a complex of an O vacancy and 2 substitutional Y (replacing 2 neighboring Hf) close to the amorphous HfO2/amorphous In2O3 interface (0.0 Å into the amorphous HfO2 from interface 1) was studied in r2SCAN (remark: one site in one model; shallow levels aren't counted), where its stable charge across the gap of amorphous In2O3 equals 0.00 e.